Simulation summary

| Compound | Space group | Case | Method | Remark | Result |
|---|---|---|---|---|---|
| Hf2WAlGa2 | C2/m | - | HSE | - | volume per atom 17.2 Å³ per atom |
| CaInBr3(110) | Cmcm | 8.0 Å slab | optB86b-vdW | doubtful: it includes the strain energy of another functional's geometry | specific surface energy 0.36 J/m² |
| InSnI3 | C2/m | - | MACE-MPA-0+D3(BJ) (machine-learned potential) | - | volume per atom 39.3 Å³ per atom |
| Sr3Ir2Ga4 | C2/m | - | vdW-DF | - | density of states N(E) averaged over approximately E_F ± 0.2 eV 0.594 states/eV per atom |
| SrPd3CuB | P6/mmm | - | GGA-PBEsol | - | density of states N(E) averaged over approximately E_F ± 0.4 eV 0.285 states/eV per atom |
| HfZrI2Br2Cl2 | C2 | - | r²SCAN+D3(BJ) | - | volume per atom 32.5 Å³ per atom |
| Ca4ZnO5(110) | I4 | 10.4 Å slab | r²SCAN | - | specific surface energy 1.30 J/m² |
| ordered In0.5Ga1.5NSb(11-20) | R3m | 7.6 Å slab | HSE | - | valence band maximum below the vacuum level 4.87 eV |
| ordered Ga0.75Al0.25P0.5As0.5 | Cmm2 | neutral P-on-Ga antisite defect (site 2 of 2), 32-atom simulation cell | r²SCAN | - | mean outward relaxation of the nearest neighbours around the defect 0.061 Å; maximum atomic displacement in the host lattice 0.146 Å |
| cesium hexachlorostannate | P-3m1 | - | PET-MAD-S 1.6+D3(BJ) (machine-learned potential) | - | incompressibility 15 GPa |
| kesterite-type Cu2ZnGeTe4 | - | Cr replacing Cu (site 2 of 2), substitution level 1/8 | GGA-PBEsol | doubtful: the moment doesn't fit the electron count, so bands are partly filled on this k-mesh | net spin magnetisation per cell 4.374 μB; max. atomic spin moment m_s 3.652 μB |
| ordered Ge0.5Si0.5O2 | P-421m | neutral Si vacancy defect, 24-atom simulation cell | DFT-LDA | doubtful: the moment doesn't fit the electron count, so bands are partly filled on this k-mesh | net spin magnetisation per cell 3.154 μB; max. atomic spin moment m_s 0.485 μB |
| magnesium tetraphosphide | P-1 | As replacing P (4-fold site), substitution level 1/24 | DSH | - | calculated largest spacing between adjacent energy levels near the Fermi level 1.205 eV; calculated occupied-unoccupied gap 1.205 eV |
| iron carbodiimide(11-20) | P63/mmc | 6.1 Å slab | PBEsol+DMFT | not the ground state | highest long-lived on-site d-electron moment in the paramagnetic (PM) phase 3.617 μB; max. d-shell μ_inst 3.674 μB |
| FePt2Ni(100) | I-4m2 | 5.6 Å slab | HSE | - | workfunction 4.73 eV |
| Ag3Te | Pm-3m | - | MS-PBEl | doubtful: it includes the strain energy of another functional's geometry | formation enthalpy 0.00 eV per atom |